First-principles data

PBEsol + Boltzmann transport with a constant mean free path predicts that tetragonal TaSiAs (P4/nmm, tetragonal) (r2SCAN structure) (remark: the same calculation in r2SCAN missed its lab check; the mean Hall coefficient's sign depends on the scattering that is assumed) has a normal Hall coefficient at 295 K (low field along a, negative for n-type conduction) of -0.725 ×10⁻¹⁰ m³/C, an initial slope dρ_H/dB of the ordinary Hall resistivity at 295 K for B ∥ c (negative if electron-like) of 15.7 ×10⁻¹⁰ m³/C and a directionally averaged low-field Hall coefficient R_0 at T = 295 K of 4.74 ×10⁻¹⁰ m³/C.

r2SCAN+rVV10 gives wurtzite-type GaN with magnesium substituted on 8.33% and titanium on 8.33% of the cation sites ((0001) film at +2% biaxial strain, one quasi-random Ga40Mg4Ti4N48 cell) a crystal volume per cation-sublattice site of 23.63 Å³, a unit-cell c/a ratio of 1.563, a mean wurtzite internal parameter u of 0.3847 and a half the trace of the in-plane stress tensor (tensile positive) of 7.5 GPa.

LAK on r2SCAN geometries gives an In atom (bonded to 4 O; 1.78 Å from the defect) at an O vacancy (charge +2; the missing O was bonded to 4 In; nearest metals In at 1.8 Å, In at 2.2 Å, In at 2.2 Å, In at 2.8 Å and In at 3.6 Å) in In-Ga-Zn oxide (amorphous, 5:1:6 metal atomic ratio) (remark: such values missed their lab check, which had only other elements; a learned potential made the glass; includes a lasting rearrangement of the glass) a ¹¹⁵In nuclear quadrupole coupling constant (C_Q) of -278 MHz.

LDA gives monoclinic (P21/c) HfO2 with La on 6.25% of the cation sites and compensating vacancies on 1.56% of the O sites (clamped to the polar phase's (001) plane at +2% biaxial strain, in its own lowest orientation, one quasi-random Hf30La2O63 cell) (remark: not checked against measurements) a mean static relative permittivity at constant strain of 18.3, a strain-clamped static permittivity along the film normal, with both the long axis and the twofold axis in the plane of the film of 20.9, an average high-frequency dielectric constant ε_∞ of 4.95, a smallest principal value of ε_r^S (static) of 15.4, an intermediate principal value of the clamped static dielectric tensor of 18.4 and a highest principal static relative permittivity at constant strain of 20.9.

HSE06 on r2SCAN geometries gives an O atom (bonded to 1 In and 2 Ga; 3.11 Å from the defect) at an O vacancy (charge 0; the missing O was bonded to 2 Ga and 1 Zn; nearest metals Ga at 1.6 Å, Ga at 1.7 Å, Zn at 1.8 Å, Ga at 3.7 Å and Zn at 3.9 Å) in In-Ga-Zn oxide (amorphous, 1:3:2 metal atomic ratio) (remark: such values missed their lab check; a learned potential made the glass) a ¹⁷O quadrupolar coupling constant C_Q of 4.92 MHz.

ωB97M-V//r2SCAN+rVV10 predicts that the reaction Ru(tmm)(CO)3 → Ru(tmm)(CO)2* + CO (Ru(tmm)(CO)3 = tricarbonyl(trimethylenemethane)ruthenium) at a full inhibitor layer of acetic acid (bound by AcOH + OH* → C2H3O2* + H2O; 4.1 per nm²) on a-TiO2 with a surface OH coverage of 4.1 per nm² (1.46 nm² cell) (remark: not checked against measurements; an unconfirmed saddle; its electronic state is in doubt; one patch of a glass that a learned potential made) has a transition-state energy relative to the separated reactants of 0.90 eV and a barrier height measured from the adsorbed state of 1.75 eV.

PBEsol predicts that monoclinic ZrO2, space group P21/c, with Y on 6.25% and Ta on 6.25% of cation sites (clamped to the polar phase's (001) plane at 0% biaxial strain, in its own lowest orientation, one quasi-random Zr28Y2Ta2O64 cell) (remark: not checked against measurements) has a pseudocubic lattice parameter, shortest axis of 5.059 Å, an intermediate pseudo-cubic cell parameter of 5.260 Å and a longest pseudocubic axis of 5.286 Å.

LDA gives anatase TiO2 co-doped with 1 Dy on Ti and 1 F on O sites per 8 formula units (lowest arrangement found, stress-free) (remark: the same calculation in r2SCAN+rVV10 missed its lab check; the anatase cell is probably only metastable; these methods wrongly put other TiO2 phases below rutile) a relative phase energy E − E(rutile) of -61.2 meV per formula unit.

rev-vdW-DF2//r2SCAN+rVV10 predicts that a full inhibitor layer of trichloro(propyl)silane (bound by Si(nPr)Cl3 + H* → SiC3H7Cl2* + HCl) on amorphous Si3N4 with surface densities of 4.3 NH2 and 4.3 NH per nm² (1.16 nm² cell, 2.6 molecules per nm²) (remark: r2SCAN+rVV10 missed its lab check on layers' densities and losses; one patch of a glass that a learned potential made; sensitive to the site; the slab has a lower form) has a mean ΔE_rxn per molecule of -0.20 eV and a reaction energy of putting back the most weakly held molecule of 0.01 eV.

r2SCAN + defect scattering theory gives off-center W_Co in cubic CoSi2 (Fm-3m, cubic) (remark: not checked against measurements) a residual resistivity increase per at.% of defects, dilute limit of 21.4 μΩ cm per at.%.

r2SCAN + harmonic transition-state theory predicts that dangling bond on a silicon atom with two Si and one O nearest neighbors, in the vicinity of the interface of the Si(001)/SiO2/HfO2 stack (0.6 Å into the Si from interface 1, the upper (001) face of Si against SiO2, total charge 0, reaction: Si-H + HCl → Si-Cl + H2) (remark: one path at one site in one model; the products have a lower arrangement; only H's modes are counted, with one too many at the saddle; no tunnelling; not checked against measurements) has a reverse H/D kinetic isotope effect at 125 °C of 0.9 and a reverse H/D kinetic isotope effect at 400 °C of 1.1.

PBE0-D3(BJ)//ωB97X-D3(BJ) gives the gas-phase ion-pair formation e⁻ + ZrCpMe3 → ZrMe3⁺ + Cp⁻ + e⁻ (remark: not checked against measurements) a 0 K thermochemical threshold energy of 8.87 eV.

r2SCAN+rVV10 gives La(iPrCp)3 adsorbed on bare Cu(111) (coverage 0.67 per nm², intact) an energy cost of deforming the surface to its adsorbed geometry of 0.06 eV, an adsorbate strain energy (distortion/interaction analysis) of 0.28 eV, an adsorbate-surface interaction energy E_int at the adsorbed geometry of -2.23 eV and an E_c^nl contribution to E_ads of -1.28 eV.

ωB97M-V without VV10//ωB97X-D3(BJ) gives gaseous TiCl2Br2 (name: dibromodichlorotitanium) (remark: not checked against measurements) an average static electronic dipole polarizability of 16.2 Å³.

HSE06 ΔSCF on r2SCAN geometries gives an O atom (neighbours Zn at 1.83 Å (which has 3 O), Ga at 1.84 Å (4 O), In at 2.15 Å (6 O); 3.07 Å from the defect) at an O vacancy (charge +2; the missing O was bonded to 1 Ga and 3 Zn; nearest metals Ga at 2.3 Å, Zn at 2.6 Å, Zn at 3.1 Å, Zn at 3.5 Å and Ga at 3.6 Å) in low-density a-InGaZnO4 (ρ = 5.53 g/cm³) (remark: not checked against measurements; a learned potential made the glass; without the cell's charged background, about 0.2 eV higher per unit of positive charge) an E_B(O 1s) − ⟨E_B(O 1s, defect-free film)⟩ of -0.15 eV.

harmonic transition-state theory on rev-vdW-DF2 predicts that the reaction Si3H8* + Cl* → SiH3SiH2SiH2* + HCl* on Ni/Si-terminated NiSi(010) (axes b < a < c) (remark: this method missed its lab check on barriers; a lower minimum than the products' lies just after the saddle) has a log10 of the reverse reaction rate per site in s⁻¹ at unit coverages and 300 °C of 10.1.

rev-vdW-DF2 predicts that Al(N(CH3)2)F2(ads) on RuAl(100) with outermost Al layer has a longest Al-F bond length in the adsorbate of 1.83 Å.

r2SCAN+rVV10 predicts that the reaction APTES → C9H22NO3Si* + H* (by C-H scission; APTES = (3-aminopropyl)triethoxysilane) on clean W(110) (1.13 nm² cell) has a d_TS(C–H) of the bond cleaved in the reaction of 1.45 Å and a lower limit on the imaginary-mode wavenumber at the TS of 1100 cm^-1.

HSE06 predicts that rhodium replacing zirconium in monoclinic ZrO2 (P2_1/c, monoclinic) (net spin 3 μB at charge +2 and 2 μB at charge +1) (remark: the same atoms are lower as another defect; the host itself traps this carrier about as well) has a (2+/+) level relative to the valence band maximum of 0.44 eV and a (2+/+) level's depth below the conduction band minimum of 4.85 eV.

optB88-vdW//r2SCAN+rVV10 predicts that the reaction Hf(OtBu)4 → Hf(OtBu)3* + OtBu* (Hf(OtBu)4 = tetrakis(tert-butoxo)hafnium) at a full inhibitor layer of butanal (bound by butanal → C4H7O* + ½ H2; 3.8 per nm²), less one molecule per cell, on clean Ru(0001) (1.57 nm² cell) (remark: not checked against measurements; an unconfirmed saddle; the inhibitors move aside, over an unknown barrier) has a transition-state energy relative to the separated reactants of 0.99 eV, a barrier height measured from the adsorbed state of 2.56 eV and a shift of the transition-state energy by the inhibitor, inhibited less uninhibited surface, each at its best site of 2.92 eV.

RPBE//rev-vdW-DF2 predicts that the reaction Mo(CH2CHCH2)* + O* → Mo(CH2CCH2)* + OH* on Mo(321) has a barrier height from the separately adsorbed reactants of 1.65 eV.

r2SCAN-D4/SMD//B3LYP-D4 with no outer waters gives the reaction of [Cu(H2O)6]²⁺ with C4H4O4²⁻ in water to give [Cu(C4H4O4)(H2O)5] and H2O (ligand, in any protonation state: succinate) (remark: the same calculation in ωB97M-V/SMD missed its lab check; the method's mean absolute error on like measurements is 8.8 log units) a log10 of the stability constant at 25 °C of 17.7.

r2SCAN+rVV10 gives Ca-Hf codoped zincblende AlN with 12.5% and 12.5% of the cations replaced, respectively (stress-free, one quasi-random Al36Ca6Hf6N48 cell) an effective coordination number around N of 3.6 and an average bond length of N of 1.934 Å.

ωB97M-V//ωB97X-D3(BJ) gives the gas-phase dissociation GaH3(PMe3)⁺ (in loosely held pieces) → GaH2(PMe3) + H⁺ (remark: not checked against measurements) a fragmentation energy at 0 K of 9.36 eV.

r2SCAN+rVV10//rev-vdW-DF2 predicts that Rh(C2H4) adsorbed on Si-terminated MnP-type RhSi(011) (axes b < a < c) (remark: the same calculation in rev-vdW-DF2 missed its lab check) has a formation energy with Rh(s), CH4(g) and H2(g) as reference states of 1.58 eV.

ωB97M-V//ωB97X-D3(BJ) gives loss of O⁺ from gas-phase MoOBr⁺ leaving neutral MoBr (remark: not checked against measurements) a fragmentation energy at 0 K of 11.61 eV.

r2SCAN with semicore states predicts that an O atom (bonded to 2 In, 1 Ga and 1 Zn at 1.90 to 2.28 Å) in In-Ga-Zn oxide (amorphous, 2:1:1 metal atomic ratio) (defect-free, quenched sample 3) (remark: such values missed their lab check; a learned potential made the glass) has a ¹⁷O quadrupolar coupling constant C_Q of 1.78 MHz.

HSE06 on r2SCAN geometries predicts that interstitial Co in amorphous TiO2 (charge +2, Fermi level at mid-gap, mean over cells' lowest sites) (remark: not checked against measurements; a learned potential made the glass) has a solution energy (atomic Co reference) of -6.20 eV.

CCSD(T)//PBE0-D3(BJ) gives the gas-phase reaction SbH2Et → SbH + C2H6 (remark: not checked against measurements) an enthalpy change of the reaction at 298 K of 62.2 kJ/mol.

HSE06 + Boltzmann transport with a constant mean free path predicts that SnNb3S6 (P63/mcm) (r2SCAN structure) (remark: the same calculation in r2SCAN missed its lab check; so anisotropic that a polycrystal's value can lie far from the mean; numerically unsure, as it hardly conducts in one direction) has a Hall carrier density at 295 K from the absolute value of the average Hall coefficient of 0.508 ×10²² cm⁻³.

PBEsol ΔSCF on r2SCAN+rVV10 geometries predicts that an O atom (bonded to N, and to Al of the surface) of intact adsorbed N2O on a-Al2O3 (7.2 F/nm²) (coverage 0.90 per nm²) (remark: its lab check passed, but had no case like this; one small patch, and a learned potential made the glass; the surface is metastable, as it has a lower form) has an O 1s binding energy (referenced to the vacuum level of the adsorbate-free surface, calibrated to one measured line) of 542.68 eV and a binding energy offset of the oxygen 1s photoemission peak from the substrate's own peak of 4.94 eV.

r2SCAN+rVV10 predicts that copper replacing indium in ZB InAs (remark: the spin is unsure) has an unpaired electron number in the q = -1 state of 1.